Calculations on the (100) surface plane of monoclinic ordered Bi2Te1.5Se1.5 [Cm, monoclinic] with band alignment in G0W0 (on r²SCAN's bands) (remark: from the mean of two unlike faces) yield an ionization energy (G0W0) of 5.64 eV and a depth of the G0W0 conduction band minimum below the vacuum level at the most stable surface of 5.07 eV.
Calculations on the (103) surface plane of tetragonal Zr-Cu-Al compound Zr4CuAl [P4/mmm, tetragonal] with r2SCAN meta-GGA yield a γ_surf of 1.7 J/m^2.
Calculations on the (001) surface of Zn16Si16Sb31N [C2] with r2SCAN meta-GGA yield a γ_surf of 0.6 J/m^2.
Calculations on triclinic barium niobium molybdenum oxide Ba24NbMo7O48 [P1, triclinic] with r2SCAN meta-GGA yield a bulk modulus B0 of 88 GPa.
Calculations on monoclinic mercury cadmium telluride Hg2CdTe3 [Cc, monoclinic] with r²SCANh yield a calculated VBM–CBM gap of 0.5 eV.
With r2SCAN meta-GGA, we obtain for trigonal titanium chromium aluminum carbide TiCr3Al2C2 [P3m1, trigonal] a site magnetic moment (max.) of 1.44 Bohr magnetons, a μ_0M_s of 0.00 T, an absolute spin polarisation at the Fermi level of 0.00 % and an energy of the lowest non-ferromagnetic order relative to the ferromagnetic state of -52 meV per magnetic atom.
With the study of a defect (r²SCAN, against HSE06's band edges), we obtain for a substitutional Al impurity at the Pd site in vysotskite (palladium sulfide) [P4_2/m, tetragonal] a formation energy of the defect with the Fermi level at mid-gap, under growth conditions that favour it of 0.10 eV.
With the study of a defect (r²SCAN, against HSE06's band edges, with one trapped carrier's self-interaction removed), we obtain for a substitutional Na impurity at the Sr site in cubic SrSiO3 (strontium metasilicate) [Pm-3m, cubic] a formation energy of the defect with the Fermi level at mid-gap, under growth conditions that favour it of -0.35 eV.